First-principles data

r²SCAN gives trigonal ordered Mg0.25Hg0.5Zn0.25Te (P3m1, no. 156) a volume of 33.3 Å³/atom. r²SCAN predicts that Nb4VCr (Amm2) has a density of states within about 0.4 eV of the Fermi level of 1.295 states/eV per atom, a highest zone-centre vibration of the computed cell of 251.6 cm⁻¹ and an energy of mixing from V5Cr and Nb5Cr in the Cmmm structure of 26.49 meV/atom. GGA-PBEsol gives orthorhombic Ca2CdBi2 (Cmc21, no. 36) a formation energy of -0.69 eV/atom. HSE06+D3(BJ) predicts that trigonal Zr3S4Te2 (P3m1, no. 156) (under biaxial strain of -2% in the (0001) plane) has a volume of 22.8 Å³/atom. GGA-PBEsol gives monoclinic Sr2SiF8 (C2/m, no. 12) a formation energy of -3.63 eV/atom. PET-OMAD-S (machine-learned potential) gives rhombohedral ordered Ge0.75Sn0.25S0.75Se0.25 (R3m, no. 160) a shear modulus (Hill average) of 25.38 GPa, a Young's modulus (Hill average) of 64.11 GPa, an elastic constant C11 of 96.56 GPa, an elastic constant C12 of 25.13 GPa, an elastic constant C13 of 35.64 GPa and an elastic constant C33 of 44.79 GPa. GGA-PBEsol gives CsIBr6 (R-3m) a hole mass (harmonic mean over directions) of 1.454 m_e, a shear modulus (Hill average) of 4.38 GPa, a Young's modulus (Hill average) of 11.46 GPa, an elastic constant C11 of 13.89 GPa and an elastic constant C12 of 6.27 GPa. r²SCAN gives alpha-GeTe (R3m, no. 160) ([11-20] axis strained uniaxially by +3%) an energy relative to the unstrained cell of 5.042 meV/atom and a uniaxial stress, positive in tension of 2.013 GPa. MACE-MPA-0 (machine-learned potential) gives hexagonal RuPd5 (P-62m, no. 189) ([11-20] axis strained uniaxially by +1.5%) (remark: without LO-TO splitting) a highest zone-center phonon of 175 cm-1. r²SCAN predicts that tetragonal Fr2SnCl4 (I4/mmm, no. 139) has a formation energy of -1.78 eV/atom. LDA predicts that monoclinic Mg2GaSi (C2, no. 5) has a density of states within about 0.4 eV of the Fermi level of 0.214 states/eV per atom. WC gives tetragonal ZrIr2Ga (I4/mmm, no. 139) (keeping the TiIr2Ga lattice) a density of states within about 0.2 eV of the Fermi level of 0.221 states/eV per atom and a mean Fermi velocity of 8.628 10⁵ m/s.